- Co7Sn4 (space group #187): GGA-PBE magnetic moment per atom 0.5 μB per atom